Calculated properties

## MnVO₄ (Pmc2₁, orthorhombic)
r2SCAN+rVV10 results
cell volume per atom: 10.3 Å3/atom